Relaxed structures from a DFT study of a Si dangling bond (backed by one Ge, one O and one Si) near the interface of SiO2 on Si0.5Ge0.5(001) strained to Si

They can include metastable forms and reference structures, such as a clean host or a free molecule. Learned potentials proposed many of the starting structures, and made any amorphous part.

A reaction's end (Ge44H8O70Si89), relaxed in r2SCAN:
211
Lattice="10.8886 0 0 0 10.8886 0 0.5626 0.159 30.5215" pbc="T T T"
O 0.198 0.015 0.018
O 2.88 8.171 0.118
O 8.372 2.669 0.24
Si 4.435 4.192 0.549
Si 1.716 7.093 0.576
Si 3.943 9.328 0.624
Si 1.175 1.132 0.693
Si 9.107 9.066 0.741
Si 7.307 1.523 0.765
Si 9.414 3.804 0.839
Si 7.465 7.339 0.789
H 3.059 2.374 1.477
H 2.583 2.96 1.523
Si 2.833 5.429 1.854
Ge 0.114 8.193 1.945
Ge 5.687 2.76 2.001
Si 8.268 5.481 2.015
Ge 5.609 8.245 1.966
Si 2.768 10.836 1.997
Si 8.292 10.806 2.123
Ge 0.072 2.641 2.167
Ge 4.201 6.778 3.326
Ge 4.214 1.333 3.364
Si 1.52 4.101 3.378
Ge 9.694 6.768 3.431
Si 1.456 9.514 3.429
Si 6.97 4.128 3.458
Si 6.884 9.554 3.498
Ge 9.61 1.265 3.568
Si 2.878 2.755 4.764
Ge 5.538 5.42 4.835
Si 2.851 8.164 4.758
Si 8.303 8.18 4.799
Si 8.288 2.75 4.853
Ge 0.159 5.388 4.858
Ge 0.136 10.8 4.929
Ge 5.53 10.876 4.894
Ge 1.545 1.376 6.216
Si 4.171 4.071 6.234
Ge 1.55 6.806 6.229
Ge 6.965 6.81 6.221
Si 4.139 9.495 6.229
Ge 6.948 1.387 6.265
Si 9.644 4.053 6.252
Si 9.6 9.48 6.277
Si 2.852 5.408 7.648
Si 8.29 5.398 7.622
Ge 5.565 8.195 7.636
Si 2.829 10.85 7.631
Ge 0.146 2.729 7.659
Ge 5.565 2.769 7.664
Ge 11.023 8.166 7.652
Si 8.277 10.856 7.653
Ge 4.167 1.351 9.024
Ge 9.635 6.758 9.038
Ge 9.626 1.339 9.07
Si 1.529 4.069 9.057
Si 6.972 4.089 9.063
Ge 4.193 6.794 9.064
Si 1.5 9.525 9.052
Si 6.934 9.536 9.057
Si 8.287 8.162 10.402
Si 2.872 2.738 10.453
Si 8.295 2.748 10.474
Ge 5.593 5.411 10.48
Ge 11.02 5.375 10.459
Si 2.846 8.202 10.453
Ge 11.015 10.837 10.486
Ge 5.541 10.884 10.453
Ge 1.531 6.774 11.847
Si 9.585 9.474 11.824
Ge 1.549 1.352 11.866
Ge 6.905 1.396 11.878
Si 4.21 4.064 11.874
Si 9.65 4.06 11.89
Ge 6.995 6.809 11.879
Si 4.159 9.565 11.863
Ge 10.952 8.11 13.213
Ge 5.575 8.242 13.21
Si 8.21 10.8 13.181
Ge 11.056 2.724 13.275
Si 2.901 5.41 13.26
Si 8.331 5.41 13.295
Si 2.855 10.882 13.331
Ge 5.553 2.788 13.378
Ge 9.59 1.243 14.515
Ge 4.257 6.847 14.634
Si 1.449 9.436 14.563
Si 1.582 4.075 14.659
Si 6.907 9.535 14.681
Ge 4.166 1.39 14.83
Si 7.01 4.142 14.752
Ge 9.637 6.774 14.765
Si 10.927 10.716 15.868
Si 8.363 2.655 15.982
Si 2.792 8.163 15.98
Ge 11.123 5.384 16.102
Ge 5.81 5.709 16.127
Si 8.268 8.233 16.085
Si 3.018 2.994 16.219
Ge 5.609 10.883 16.189
O 1.081 0.884 16.565
Si 10.077 3.602 17.253
Si 7.307 1.158 17.439
Si 4.227 4.598 17.362
Si 1.822 6.577 17.412
Si 3.974 9.593 17.371
Si 9.437 9.749 17.382
Si 0.804 1.994 17.714
O 2.297 2.648 17.711
Ge 6.955 7.173 17.777
O 3.063 5.629 17.921
O 8.408 10.923 17.925
H 3.062 10.543 18.069
O 5.012 3.958 18.636
H 9.667 3.992 18.614
O 1.109 7.201 18.738
O 9.995 8.956 18.71
O 6.8 1.991 18.75
Si 5.36 8.551 18.887
O 11.221 1.189 19.037
Si 6.324 3.401 19.391
O 7.556 4.465 19.397
O 9.597 6.416 19.504
Si 10.639 7.67 19.471
Si 8.015 6.014 19.667
O 5.969 9.85 19.713
O 4.801 7.524 20.049
Si 10.945 1.246 20.625
O 5.86 3.147 20.903
O 9.356 1.199 20.996
O 11.049 8.153 20.961
O 0.701 2.624 21.137
O 4.67 0.813 21.228
Si 5.664 10.431 21.201
O 7.731 6.269 21.259
O 0.724 10.793 21.26
O 3.273 2.987 21.545
Si 4.732 2.35 21.738
Si 4.589 7.698 21.651
O 7.059 10.916 21.829
O 1.6 5.002 21.876
Si 10.953 9.461 21.912
O 3.056 7.305 21.979
O 4.946 9.235 22.037
Si 8.61 0.285 22.122
Si 1.786 3.381 22.056
O 9.375 9.747 22.173
O 5.54 6.724 22.511
Si 7.014 6.101 22.709
Si 2.345 6.106 22.797
O 6.932 4.558 23.215
O 5.243 2.462 23.271
O 0.815 9.192 23.309
O 8.732 1.02 23.548
O 1.482 2.882 23.56
O 3.496 5.27 23.574
O 1.378 6.72 23.93
O 7.761 6.951 23.868
Si 6.171 3.462 24.148
H 1.844 3.36 24.315
Si 0.706 8.083 24.478
O 10.061 7.761 24.778
Si 8.127 1.226 25.024
O 7.197 2.555 25.012
Si 3.875 5.135 25.128
O 5.221 4.254 25.195
Si 8.633 7.196 25.206
O 7.27 10.789 25.45
O 2.588 4.371 25.775
O 4.11 6.58 25.799
O 1.405 8.627 25.815
O 9.386 1.462 26.013
O 8.795 5.773 25.987
O 7.985 8.319 26.188
O 5.476 8.844 26.194
Si 6.936 9.532 26.426
H 2.846 10.601 26.47
O 0.862 2.618 26.733
Si 4.613 7.655 26.9
Si 2.183 9.407 27.002
Si 2.13 3.552 27.1
Si 10.233 2.197 27.174
O 3.438 2.71 27.521
O 9.454 3.592 27.511
Si 9.127 5.188 27.463
O 3.314 8.363 27.57
O 5.672 4.149 27.86
O 6.969 10.12 27.942
O 10.424 6.003 28.028
O 5.53 6.833 27.971
O 5.543 1.464 28.246
O 1.134 9.876 28.154
O 1.791 4.625 28.254
O 10.364 1.103 28.375
Si 4.797 2.884 28.359
O 7.832 5.488 28.385
Si 6.233 5.499 28.576
Si 6.238 0.206 29.004
Si 0.695 5.505 29.05
Si 10.98 10.672 29.108
O 9.839 9.641 29.652
O 1.497 6.72 29.75
O 5.13 10.24 29.826
O 2.154 2.087 29.857
H 2.885 2.72 29.936
O 4.428 3.288 29.908
H 7.719 7.319 29.878
O 7.334 0.853 29.989
O 10.848 4.579 30.137
O 5.884 5.41 30.168

A reaction's end (Ge44H8O70Si89), relaxed in HSE06:
211
Lattice="10.8886 0 0 0 10.8886 0 0.5626 0.159 30.5215" pbc="T T T"
O 2.903 8.175 0.152
O 8.387 2.692 0.29
Si 1.304 1.152 0.632
Si 4.41 4.214 0.624
Si 1.718 7.11 0.599
Si 3.978 9.319 0.672
Si 7.309 1.563 0.809
Si 7.524 7.348 0.813
Si 9.124 9.127 0.791
Si 9.46 3.801 0.871
Si 2.82 5.43 1.888
Ge 5.71 2.823 2.041
Si 8.325 5.496 2.044
Ge 0.147 8.247 1.968
Ge 5.649 8.227 1.986
Si 2.803 10.867 2.003
Ge 0.146 2.601 2.13
Si 8.287 10.84 2.17
Ge 4.214 6.78 3.34
Ge 4.21 1.399 3.351
Si 1.549 4.074 3.377
Ge 9.731 6.807 3.448
Si 1.498 9.552 3.447
Si 7.017 4.162 3.491
Si 6.888 9.567 3.522
Ge 9.654 1.286 3.572
Si 2.895 2.775 4.793
Ge 0.187 5.387 4.846
Si 2.882 8.185 4.766
Si 8.32 8.202 4.815
Ge 5.522 0.025 4.88
Si 8.332 2.773 4.862
Ge 5.564 5.441 4.854
Ge 0.159 10.816 4.945
Ge 1.563 1.391 6.237
Si 4.199 4.087 6.25
Ge 1.578 6.809 6.223
Ge 6.987 6.831 6.239
Si 4.157 9.522 6.236
Ge 6.973 1.398 6.252
Si 9.671 4.075 6.265
Si 9.622 9.493 6.289
Si 8.312 5.412 7.631
Ge 0.158 8.167 7.648
Ge 5.584 8.222 7.643
Si 2.846 10.86 7.644
Ge 0.165 2.749 7.673
Ge 5.596 2.778 7.664
Si 2.878 5.423 7.656
Si 8.295 10.87 7.654
Ge 4.192 1.363 9.026
Ge 9.657 6.77 9.043
Ge 9.64 1.354 9.075
Si 1.554 4.084 9.065
Si 6.995 4.099 9.068
Ge 4.212 6.815 9.07
Si 1.518 9.529 9.055
Si 6.957 9.553 9.064
Si 8.305 8.173 10.402
Si 2.894 2.749 10.453
Si 8.31 2.759 10.481
Ge 5.612 5.422 10.478
Ge 11.041 5.386 10.464
Si 2.859 8.213 10.461
Ge 11.029 10.843 10.483
Ge 5.56 10.895 10.459
Si 9.601 9.481 11.824
Ge 1.57 1.357 11.859
Ge 6.921 1.406 11.887
Si 4.227 4.075 11.872
Si 9.667 4.069 11.891
Ge 1.547 6.782 11.858
Ge 7.014 6.818 11.877
Si 4.173 9.575 11.864
Ge 10.961 8.118 13.22
Ge 5.587 8.246 13.206
Si 8.225 10.8 13.179
Ge 11.075 2.727 13.267
Si 2.918 5.412 13.262
Si 8.346 5.416 13.292
Si 2.869 10.888 13.33
Ge 5.563 2.797 13.38
Ge 9.613 1.244 14.504
Ge 4.272 6.85 14.633
Si 1.466 9.444 14.564
Si 1.598 4.073 14.655
Si 7.025 4.148 14.745
Si 6.92 9.536 14.676
Ge 4.174 1.395 14.83
Ge 9.643 6.777 14.77
Si 10.937 10.715 15.867
Si 8.381 2.656 15.959
Si 2.805 8.165 15.977
Ge 11.134 5.379 16.091
Ge 5.821 5.706 16.125
Si 8.259 8.229 16.09
Si 3.016 2.99 16.226
Ge 5.625 10.885 16.176
O 1.077 0.877 16.584
Si 10.083 3.599 17.243
Si 7.325 1.166 17.415
Si 4.231 4.596 17.36
Si 1.83 6.575 17.402
Si 3.988 9.601 17.359
Si 9.438 9.744 17.37
Si 0.805 1.989 17.729
O 2.293 2.647 17.711
Ge 6.947 7.166 17.788
O 3.07 5.63 17.906
O 8.419 10.928 17.902
H 3.076 10.554 18.047
O 5.026 3.971 18.634
H 9.637 4.008 18.586
O 6.82 2.016 18.71
O 1.105 7.198 18.717
O 9.998 8.946 18.69
Si 5.337 8.542 18.89
O 11.23 1.188 19.054
Si 6.327 3.397 19.39
O 7.549 4.471 19.445
O 9.599 6.416 19.494
Si 10.643 7.668 19.459
Si 8.022 6.019 19.68
O 5.954 9.818 19.737
O 4.727 7.524 20.027
Si 10.942 1.21 20.64
O 5.845 3.081 20.88
O 11.058 8.147 20.943
O 9.353 1.145 20.997
O 0.677 2.584 21.174
Si 5.668 10.37 21.236
O 4.68 0.752 21.292
O 7.754 6.318 21.266
O 0.733 10.766 21.273
O 3.264 2.91 21.529
Si 4.55 7.651 21.635
Si 4.728 2.304 21.742
O 1.628 4.943 21.837
Si 10.973 9.429 21.927
O 7.072 10.841 21.851
O 3.025 7.269 21.994
Si 8.619 0.235 22.131
Si 1.792 3.332 22.055
O 4.953 9.166 22.058
O 9.397 9.712 22.192
O 5.5 6.63 22.434
Si 6.995 6.092 22.686
Si 2.306 6.059 22.788
O 6.971 4.534 23.142
O 5.23 2.485 23.27
O 0.832 9.137 23.319
O 8.734 0.987 23.547
O 1.507 2.86 23.57
O 3.448 5.252 23.605
O 1.256 6.628 23.857
O 7.628 6.943 23.906
Si 6.195 3.481 24.105
H 1.935 3.304 24.305
Si 0.639 7.998 24.458
O 9.958 7.753 24.648
Si 8.118 1.235 25.007
O 7.208 2.571 24.969
Si 3.915 5.146 25.133
O 5.297 4.325 25.154
Si 8.564 7.224 25.194
O 7.233 10.827 25.452
O 2.716 4.292 25.83
O 4.113 6.601 25.779
O 1.301 8.377 25.846
O 9.362 1.496 26.003
O 8.763 5.836 26.021
H 2.421 10.484 25.968
O 7.953 8.371 26.175
O 5.443 8.887 26.235
Si 6.903 9.575 26.431
O 0.811 2.689 26.73
Si 4.531 7.702 26.889
Si 2.025 9.427 26.908
Si 2.08 3.596 27.133
Si 10.181 2.255 27.161
O 9.393 3.641 27.501
Si 9.026 5.227 27.494
O 3.212 8.41 27.482
O 3.256 2.66 27.763
H 3.2 0.811 27.854
O 5.414 4.204 27.923
O 0.77 9.784 27.913
O 6.948 10.204 27.938
O 5.405 6.883 28.006
O 1.701 4.74 28.188
O 10.273 6.043 28.163
O 2.999 10.833 28.227
O 5.465 1.512 28.342
O 7.669 5.459 28.345
O 10.33 1.188 28.375
Si 4.668 2.908 28.53
Si 6.081 5.534 28.596
H 3.759 10.525 28.734
Si 6.248 0.262 29.037
Si 10.944 10.706 29.025
Si 0.631 5.557 29.078
O 9.811 9.78 29.739
O 1.456 6.746 29.795
O 5.152 10.241 29.847
H 7.793 7.289 29.903
O 7.325 0.907 30.025
O 4.4 3.246 30.087
H 2.492 2.19 30.167
O 10.9 4.545 30.159
O 5.793 5.449 30.198
O 0.953 0.249 30.309

A reaction's end (Ge44H8O70Si89), relaxed in HSE06:
211
Lattice="10.8886 0 0 0 10.8886 0 0.5626 0.159 30.5215" pbc="T T T"
O 2.873 8.149 0.138
O 0.157 10.85 0.055
O 8.356 2.645 0.277
H 1.579 4.282 0.341
Si 4.471 4.169 0.61
Si 1.719 7.062 0.598
Si 3.944 9.301 0.636
Si 1.192 1.058 0.694
Si 7.287 1.504 0.794
Si 9.393 3.797 0.831
Si 7.482 7.306 0.81
Si 9.113 9.042 0.751
Si 2.882 5.415 1.888
Ge 0.124 8.179 1.961
Ge 5.623 8.227 1.969
Si 2.779 10.82 2.005
Ge 0.134 2.649 2.095
Ge 5.713 2.766 2.054
Si 8.277 5.461 2.053
Si 8.302 10.786 2.123
Ge 4.185 1.364 3.345
Si 1.567 4.074 3.366
Ge 4.219 6.778 3.351
Ge 9.706 6.76 3.447
Si 1.469 9.505 3.44
Ge 9.652 1.278 3.519
Si 6.992 4.125 3.505
Si 6.89 9.549 3.496
Si 8.332 2.742 4.849
Si 2.883 2.752 4.787
Ge 0.187 5.364 4.841
Si 2.869 8.165 4.769
Si 8.307 8.178 4.802
Ge 5.554 5.425 4.859
Ge 0.143 10.806 4.917
Ge 5.519 10.889 4.862
Ge 1.55 1.368 6.225
Ge 6.964 1.377 6.239
Si 4.184 4.071 6.244
Ge 1.566 6.791 6.222
Ge 6.982 6.811 6.237
Si 4.153 9.504 6.227
Si 9.67 4.048 6.253
Si 9.608 9.483 6.268
Si 8.313 5.392 7.619
Ge 0.147 8.162 7.634
Ge 5.576 8.203 7.636
Si 2.843 10.846 7.633
Si 8.284 10.851 7.644
Ge 0.159 2.727 7.666
Ge 5.591 2.764 7.651
Si 2.865 5.405 7.653
Ge 4.185 1.353 9.015
Ge 9.651 6.761 9.031
Si 1.511 9.518 9.043
Ge 9.628 1.338 9.065
Si 1.543 4.068 9.06
Si 6.989 4.086 9.056
Ge 4.202 6.799 9.062
Si 6.947 9.539 9.056
Si 2.889 2.738 10.446
Si 8.299 8.162 10.394
Ge 5.553 10.886 10.45
Si 8.303 2.747 10.471
Ge 5.607 5.41 10.467
Ge 11.033 5.378 10.455
Si 2.851 8.203 10.45
Ge 11.023 10.833 10.472
Ge 1.54 6.776 11.849
Si 9.595 9.474 11.814
Ge 1.561 1.349 11.85
Ge 6.914 1.398 11.879
Si 4.222 4.067 11.863
Si 9.658 4.063 11.88
Ge 7.005 6.809 11.868
Si 4.164 9.568 11.853
Ge 10.957 8.116 13.211
Ge 5.58 8.242 13.194
Si 8.222 10.796 13.171
Ge 11.067 2.724 13.255
Si 2.914 5.408 13.25
Si 8.339 5.41 13.283
Si 2.863 10.882 13.321
Ge 5.557 2.792 13.372
Ge 9.606 1.244 14.498
Si 1.591 4.072 14.641
Ge 4.264 6.849 14.624
Si 1.459 9.443 14.56
Si 7.016 4.147 14.739
Si 6.911 9.534 14.665
Ge 4.167 1.391 14.822
Ge 9.636 6.776 14.756
Si 10.931 10.717 15.862
Si 8.371 2.656 15.953
Si 2.802 8.165 15.971
Ge 11.132 5.383 16.076
Ge 5.816 5.712 16.118
Si 8.253 8.227 16.075
Si 3.011 2.992 16.211
Ge 5.618 10.882 16.171
O 1.069 0.866 16.601
Si 10.077 3.607 17.224
Si 4.226 4.596 17.347
Si 7.316 1.164 17.412
Si 1.827 6.574 17.392
Si 3.984 9.598 17.36
Si 9.429 9.744 17.355
Si 0.796 2.003 17.719
O 2.287 2.654 17.697
Ge 6.945 7.175 17.78
O 3.065 5.629 17.9
O 8.413 10.927 17.896
H 3.071 10.552 18.046
O 5.019 3.962 18.618
H 9.644 4.017 18.57
O 6.811 2.008 18.714
O 1.103 7.196 18.71
O 9.994 8.947 18.672
Si 5.349 8.561 18.895
O 11.213 1.24 19.063
Si 6.326 3.402 19.374
O 7.553 4.47 19.403
Si 10.64 7.673 19.444
O 9.598 6.42 19.491
Si 8.02 6.015 19.661
O 5.955 9.852 19.729
O 4.77 7.543 20.05
Si 10.941 1.266 20.65
O 5.853 3.123 20.877
O 11.057 8.169 20.925
O 9.356 1.213 21.029
O 0.696 2.632 21.184
Si 5.661 10.425 21.22
O 4.665 0.802 21.263
O 7.747 6.282 21.25
O 0.718 10.803 21.259
O 3.276 2.987 21.548
Si 4.732 2.349 21.737
Si 4.585 7.695 21.654
O 7.059 10.914 21.837
O 1.608 4.997 21.93
Si 10.949 9.462 21.889
O 3.06 7.299 22.005
Si 8.61 0.274 22.131
Si 1.799 3.377 22.087
O 4.953 9.225 22.055
O 9.37 9.735 22.139
O 5.547 6.71 22.484
Si 7.026 6.108 22.694
Si 2.352 6.11 22.837
O 6.958 4.565 23.194
O 5.25 2.491 23.263
O 0.792 9.183 23.292
O 8.745 0.963 23.577
O 1.524 2.858 23.587
O 3.504 5.286 23.616
O 7.752 6.967 23.857
O 1.383 6.737 23.96
Si 6.197 3.476 24.131
H 1.915 3.314 24.337
Si 0.686 8.096 24.478
O 10.047 7.76 24.783
Si 8.119 1.214 25.035
O 7.219 2.558 24.979
O 5.271 4.277 25.191
Si 3.905 5.121 25.158
Si 8.611 7.211 25.203
O 7.23 10.804 25.47
O 2.648 4.3 25.789
O 1.363 8.675 25.811
O 4.103 6.557 25.852
O 9.361 1.45 26.045
O 8.754 5.791 25.985
O 7.963 8.344 26.172
O 5.453 8.839 26.229
Si 6.908 9.543 26.441
H 2.837 10.616 26.483
O 0.851 2.591 26.748
Si 4.587 7.655 26.935
Si 2.155 9.424 27.002
Si 2.097 3.556 27.116
Si 10.213 2.201 27.188
O 9.458 3.616 27.491
Si 9.081 5.204 27.459
O 3.272 8.367 27.566
O 3.356 2.701 27.657
O 5.536 4.172 27.911
O 10.342 6.069 28.032
O 5.488 6.85 28.027
O 6.939 10.14 27.953
O 1.674 4.682 28.174
O 1.127 9.92 28.164
O 5.475 1.46 28.27
O 10.349 1.114 28.404
O 7.761 5.446 28.358
Si 4.738 2.882 28.475
Si 6.173 5.496 28.61
Si 6.2 0.215 29.02
Si 0.615 5.538 29.039
H 2.596 1.432 29.138
Si 10.941 10.664 29.128
O 9.815 9.617 29.654
O 2.235 1.965 29.847
O 1.457 6.694 29.79
O 5.1 10.229 29.833
H 7.76 7.25 29.9
O 7.281 0.867 30.012
O 4.517 3.203 30.048
O 10.697 4.61 30.07
O 5.872 5.411 30.207
H 2.299 3.909 30.366
